{"compound": "Ru(CH3C(CH2)C(CH2)CH2)(CO)3 adsorbed on the Al-terminated RuAl(100) surface", "method": "rev-vdW-DF2", "remark": "some starts fell apart, so it may be short-lived", "shortest bond from adsorbate Ru to surface Al [Å]": 2.68, "shortest bond from adsorbate C to surface Al [Å]": 2.09, "longest C-C bond length within the adsorbate [Å]": 1.52, "longest Ru-C bond length within the adsorbate [Å]": 2.37, "C-O bond length within the adsorbate [Å]": 1.17}